Calculated properties

orthorhombic CsMnO4 (space group Pnma), (001) surface, 4.0 Å film | SG4 | calculated electronic band gap 2.39 eV